The etch step (*N)2(*NH)Si(CH3) + HF(g) + H2O(g) → (*N)2SiF(CH3)···*NH2 + H2O(g) (HF adding across the Si-N back bond (to *NH), with H2O as the proton's relay) on β-Si3N4(0001) (NH2: 6.0 nm⁻², NH: 6.0 nm⁻²) (1.50 nm² surface cell) was studied in rev-vdW-DF2//r2SCAN+rVV10 (remark: not checked against measurements; a proton is already shared or passed in the adsorbed state), where its total binding energy of the two coadsorbed reactants relative to the free molecules and surface (negative if bound) equals -1.34 eV.
Within rev-vdW-DF2//r2SCAN+rVV10, the reaction O-Al(acac)2* + H2O + H2O → O-Al(OH)(acac)* + Hacac + H2O (co-reactant's ligand exchange; following O-H* + Al(acac)3 → O-Al(acac)2* + Hacac; the grafted Al is bonded to one O of the surface) on α-cristobalite SiO2(101) at a hydroxyl coverage of 4.9 nm⁻² (one OH per silanol Si) (1.63 nm² supercell) (remark: not checked against measurements) is found to have a coadsorption energy of both molecules in the pre-reaction state, negative when bound of -0.88 eV, an E(separated products) − E(separated reactants) of 0.91 eV, a ΔE from infinitely separated reactants to infinitely separated products for the best of the sites tested of 0.58 eV, an E(adsorbed products before desorption) − E(separated reactants) of -0.23 eV and an energy of desorption of both gaseous products of 1.15 eV.